Simulation summary

- RhCo3 (P63/mmc), neutral Rh-on-Co antisite, 24-atom cell, Co-rich: GGA-PBEsol E_form 0.04 eV
- tetragonal K2UO4 (I4/mmm, tetragonal), neutral V_{K} center, pure-element reservoirs, 35-atom supercell: SevenNet-0 (machine-learned potential) E_form 2.92 eV